r2SCAN+rVV10 gives polar orthorhombic (Pca21) Hf0.5Zr0.5O2 with Ge on 3.12% of the cation sites and Ce on 3.12% of the cation sites (cell and ions relaxed to zero stress, single Hf15Zr15GeCeO64 SQS cell) a density of 8.140 g/cm³ and an effective polar phonon frequency of 304 cm-1.
r2SCAN+rVV10 predicts that ZrO2 with the monoclinic P21/c structure, Y acceptors on 12.5% of the cation sublattice, O-site vacancies (3.12%) providing charge compensation (on a (001) polar-phase template at 0% epitaxial strain, in its own energetically favored orientation, one Zr28Y4O62 quasirandom configuration) has a density of 5.706 g/cm³ and an effective polar phonon frequency of 340 cm-1.
GGA-PBEsol predicts that randomly placed Zn atoms on Al sites in Al3Sc (Pm-3m) (5.8 per 100 lattice sites, or 8% of the Al sites) has a density of 3.33 g/cm³ and a volume change from the perfect crystal with as many sites (uncertain by 0.5 points or more) of -0.7 %.
GGA-PBEsol predicts that amorphous Ir60Ta15N25 (melt-quenched) (remark: its elements have begun to separate, so it may depend on the cell's size; a learned potential made the glass) has a density of 17.4 g/cm³.
GGA-PBEsol predicts that Ti45B30N25 as a non-crystalline solid (quenched from the melt) (remark: some light atoms bonded to each other; a learned potential made the glass) has a density of 4.56 g/cm³.
rev-vdW-DF2 gives solid Os(C7H7O)(C5H5) (C7H7O has SMILES CC([O-])=C1C=CC=C1) (molecular crystal, space group P21/c, 4 formula units per primitive cell, hypothetical packing copied from the Ru analogue) a density of 2.490 g/cm³, a lattice constant along the unique axis of 13.493 Å and a lowest optical phonon wavenumber at Γ of 11 cm-1.
rev-vdW-DF2 predicts that solid La(C11H20NO2)3 (C11H20NO2 has SMILES COCCN=C(C)C=C([O-])C(C)(C)C) (P21/c molecular solid, 4 f.u. in each primitive cell, hypothetical packing borrowed from the analogous gadolinium compound) has a density of 1.325 g/cm³ and a lattice constant along the unique axis of 25.265 Å.
GGA-PBEsol gives randomly distributed Ru_Al substitutional defects in Al (Fm-3m, no. 225) (concentration of 12.0 per 100 host sites) a density of 3.91 g/cm³ and a volume change from the perfect crystal with as many sites (uncertain by 0.5 points or more) of -6.0 %.
GGA-PBEsol gives Ru45Al30C25 as a non-crystalline solid (quenched from the melt) (remark: some light atoms bonded to each other; a learned potential made the glass) a density of 7.65 g/cm³.
GGA-PBEsol gives randomly placed Si vacancies in TiSi (Pnma) (6.2 per 100 lattice sites, or 12% of the Si sites, begun with parallel moments) (remark: relaxed without spin) a density of 4.22 g/cm³ and a volume change from the perfect crystal with as many sites (uncertain by 0.5 points or more) of -2.0 %.
r2SCAN+rVV10 predicts that wurtzite GaN with 12.5% Ca and 12.5% Ge on the cation sublattice (cell and ions relaxed to zero stress, single Ga36Ca6Ge6N48 SQS cell) has a density of 5.581 g/cm³, an effective polar phonon frequency (perpendicular to c) of 514 cm-1 and an effective polar phonon frequency (along c) of 498 cm-1.
r2SCAN+rVV10 gives polar orthorhombic (Pca21) HfO2 with La on 9.38% of the cation sites and V on 9.38% of the cation sites (stress-free, one quasi-random Hf26La3V3O64 cell) (remark: the polar phase is strongly distorted) a density of 9.368 g/cm³ and an effective polar phonon frequency of 258 cm-1.